Calculated properties

r²SCAN run on amorphous-phase InGaZnO4, O atom (bonded to 1 In, 1 Ga and 2 Zn; 2.43 Å from the defect) at interstitial H (charge -1; as H on metal; nearest metals Zn at 1.7 Å, In at 1.9 Å, Zn at 2.6 Å, Zn at 3.4 Å and Ga at 3.4 Å) (remark: such values missed their lab check; a learned potential made the glass; usually not the lowest form at this charge) finished: ¹⁷O C_Q = -1.99 MHz, ηQ = 0.77